According to transition-state theory on r²SCAN+rVV10, tris(dimethylamino)silane adsorbed on a full inhibitor layer of aniline (bound by aniline → C6H6N* + ½ H2; 1.9 per nm²), less one molecule per cell, on bare Ru(0001) (1.57 nm² cell) (remark: not checked against measurements; with estimated vibrations) has an Arrhenius desorption activation energy of the intact molecule at 250 °C of 1.37 eV, a log₁₀ of the Arrhenius prefactor for desorption of the intact molecule, in s⁻¹, at 250 °C of 21.0, a log10 of the rate constant for non-dissociative desorption in s⁻¹ at 150 °C of 4.7, a log10 of the rate constant for non-dissociative desorption in s⁻¹ at 250 °C of 7.8 and a log10 of the rate constant for non-dissociative desorption in s⁻¹ at 350 °C of 9.9.